DFT results

crystal  symmetry  case  method  geometry-optimised interlayer separation (layers 1 and 2 from the top) [angstrom]  geometry-optimised interlayer separation (layers 2 and 3 from the top) [angstrom]
TaC  Fm-3m  free-standing 0.39 nm thick (111) film, 3 atomic layers, both faces Ta-terminated  DFT (r2SCAN)  1.186  1.186